At the CCSD(T)//ωB97X-D3(BJ) level, electron ionization of gaseous InF(OH) with neutral loss of InF to leave OH⁺ and 2 free electrons (remark: not checked against measurements) shows a thermochemical threshold energy at 0 K of 14.39 eV. According to r²SCAN ΔSCF on r²SCAN+rVV10 geometries, a C atom (bonded to O and 2 C, and to 2 W of the surface) of intact adsorbed acetylacetone (enol) on bare W(110) (coverage 0.88 per nm²) (remark: not checked against measurements) has a core-level C 1s binding-energy shift (relative to C bonded to O and 2 C in gaseous Hacac, 1.31, 1.38 and 1.49 Å from its heavy neighbours, after adding the adsorbate-free surface's work function) of -1.69 eV, an initial-state part of the C 1s shift (relative to C bonded to O and 2 C in gaseous Hacac, 1.31, 1.38 and 1.49 Å from its heavy neighbours, after adding the adsorbate-free surface's work function) of 1.37 eV and a final-state (screening) part of the C 1s shift (relative to C bonded to O and 2 C in gaseous Hacac, 1.31, 1.38 and 1.49 Å from its heavy neighbours, after adding the adsorbate-free surface's work function) of -3.06 eV. At the PW6B95-D3(BJ)//ωB97X-D3(BJ) level, the gas-phase reaction Al(CH3)3 + SiH3NHSiH3 → Al(N(SiH3)2)(CH3)2 + CH4 (second reactant: a molecular model of an imide bridge; surface modeled: silicon nitride) (remark: not checked against measurements) shows an activation enthalpy at 298 K (from separated reactants, singlet path) of 7.5 kJ/mol. At the HSE06 on r²SCAN geometries level, an O atom (bonded to 1 Ga and 2 Zn; to 1 In, 1 Ga and 2 Zn without the defect; 3.68 Å from the defect) at interstitial H (charge +1; as a hydroxyl; nearest metals Zn at 2.3 Å, Zn at 2.4 Å, Zn at 2.8 Å, In at 2.9 Å and Zn at 2.9 Å) in amorphous 4:2:3 indium-gallium-zinc oxide (remark: such values missed their lab check; a learned potential made the glass) shows a quadrupole coupling C_Q of ¹⁷O of 4.66 MHz. According to GGA-PBEsol, rutile-structured TiO2 with Ti-site co-substitution of 2 In and 2 Sb per 8-f.u. supercell (lowest-energy ordering found, stress-free Cm structure, ideal rutile setting with a ≤ b, clamped single-domain response at 0 K) (remark: the same calculation in r2SCAN+rVV10 missed its lab check; a very soft mode makes the permittivity uncertain along one axis; functionals disagree over twofold along one direction; functionals disagree on whether it's polar; the cell is polar, so this may be a frozen ferroelectric's response; undoped rutile TiO2 comes out much too soft) has a lowest principal static permittivity of 20.8, a middle principal static permittivity of 26.9 and a highest principal static permittivity of 276. At the r²SCAN level, O occupying an interstitial site at the coincidence-site-lattice (CSL) interface of tetragonal WSi2(110) and WC-structured TaN(0001) with Ta termination (one impurity atom per 0.71 nm², near-coincidence match of 4:9 surface cells, in-plane rotation 0.2°, misfit accommodated by straining TaN 3.1% and 2.3%) (remark: not checked against measurements; an idealized interface, with no sites tried inside the TaN; the host has moments that may be an artifact; the conductor would break within itself first) shows a free-surface segregation energy from an interstitial site in bulk WSi2 (negative if bound) (solute on the TaN fracture surface) of -7.27 eV. At the r²SCAN ΔSCF level, an O atom (neighbours Ga at 1.85 Å (which has 4 O), Ga at 1.87 Å (4 O), In at 2.21 Å (5 O); 2.94 Å from the defect) at an O vacancy (charge 0; the missing O was bonded to 2 In and 1 Ga; nearest metals Ga at 1.8 Å, In at 1.8 Å, In at 2.7 Å, Ga at 2.9 Å and Zn at 3.3 Å) in amorphous InGaZnO4 with a low mass density of 5.53 g cm⁻³ (remark: not checked against measurements; a learned potential made the glass) shows a core-level O 1s binding-energy shift (relative to its element's mean in the defect-free film) of 0.16 eV. At the DD-RSH-CAM level, Mg on the Ga site (MgGa) in wurtzite GaN (remark: this method missed its lab check on levels) shows an emission width at 300 K (electron capture at charge 0) of 0.48 eV.